an SnS-type monolayer of SnS, at +4% strain along the zigzag axis with the other axis held, in a form that is relaxed from a start with the two planes slid opposite ways, and the metals close together between the chalcogens, on the polar form's lattice
functional: r2SCAN meta-GGA
remark: not checked against measurements
energy difference ΔE relative to the polar phase: 307.22 meV per 4-atom cell

an SnS-type monolayer of SiS, in a form with the polar displacement turned along the zigzag axis, on the polar form's lattice
functional: r2SCAN+rVV10
remark: not checked against measurements; the gap closes away from the polar form, so it's sensitive to the k-mesh; the gap closes, so it's sensitive to the k-mesh
energy difference ΔE relative to the polar phase: 1455.40 meV per 4-atom cell

single layer of SnS-type SnSiSeTe with Si and Se in the upper sublayer and Sn and Te in the lower sublayer, lowest structure found in 2×2 supercell search, polar lattice, SG P1
functional: r2SCAN+rVV10
remark: not checked against measurements; the gap closes away from the polar form, so it's sensitive to the k-mesh; only roughly relaxed, and may have returned to the polar or another known form
energy difference ΔE relative to the polar phase: -251.00 meV per 4-atom cell